First-principles data

Within GGA-PBEsol, intergranular diffusion of carbon along the Σ5(210)[001] symmetrical tilt boundary of bcc tungsten (remark: the same calculation in r2SCAN missed its lab check) is found to have an energy of substitutional C relative to the lowest-energy C configuration there of 0.11 eV and a relative energy of interstitial C, referenced to the most stable C state there of 0.00 eV.